First-principles data

Within r2SCAN, N_O near the SiO2/GaN heterointerface on the polar faces (interface 1 between GaN (Ga face, (0001)) and amorphous SiO2, 1.3 Å into the SiO2, mixed site with 1 Ga and 1 Si neighbours) (remark: one site in one model; shallow levels aren't counted; includes a wider rearrangement of the stack) is found to have a thermodynamically stable charge state for EF at the GaN valence band maximum of 3 e and a q (EF at GaN CBM) of -1 e.